Computed values

r2SCAN predicts that an O atom (bonded to 1 In, 1 Ga and 2 Zn; 2.56 Å from the defect) at an O vacancy (charge +2; the missing O was bonded to 1 In and 2 Zn; nearest metals Zn at 1.9 Å, Zn at 2.3 Å, In at 2.4 Å, Zn at 3.3 Å and In at 3.3 Å) in amorphous InGaZnO4 generated with a cooling rate of 270 K/ps (remark: not checked against measurements; a learned potential made the glass; without the cell's charged background, about 0.2 eV higher per unit of positive charge; with the core hole its sign may differ) has an initial-state O 1s core-level binding energy shift relative to the O average in the defect-free film of 0.40 eV and an O 1s binding energy shift without final-state effects, relative to the same atom in the absence of the defect of 0.05 eV.